crystal & case & theory & remark & transition-state energy relative to the separately adsorbed products [eV] \\
\hline
the reaction Si2H6* → SiH3SiH2* + H* on Mo(110) precovered with 5.3 Cl per nm² & 1.12 nm² cell & rev-vdW-DF2 & this method missed its lab check on clean surfaces' barriers; the layer rearranges into a higher form than its reference, and a lower one may exist; an adsorbate has partly split; an adsorbed state may be short-lived & 0.00 \\